Simulation summary

PdPt3Te7Se in P1
functional: r²SCAN
remark: doubtful: differences from other cells or methods may come from unequal k-meshes, smearings or other settings
bulk elastic modulus: 95 GPa